nickel replacing one host atom in the outermost plane of the ruthenium (10-11) surface by rev-vdW-DF2 -> z(Ni) − z(top atoms of clean surface) -0.06 angstrom, off-site displacement of Ni 0.06 angstrom, nearest-neighbor Ni–Ru distance 2.52 angstrom, net charge on nickel (Bader partitioning) -0.03 e, maximum host-atom displacement Δr_max 0.04 angstrom
Ni in place of one Si atom 3.4 Å below the Si/Ti-terminated TiSi(210) surface, axes b < c < a by rev-vdW-DF2 -> z(Ni) − z(top atoms of clean surface) -3.37 angstrom, off-site displacement of Ni 0.06 angstrom, nearest-neighbor Ni–Si distance 2.27 angstrom, nearest-neighbor Ni–Ti distance 2.46 angstrom, net charge on nickel (Bader partitioning) -1.33 e, maximum host-atom displacement Δr_max 0.09 angstrom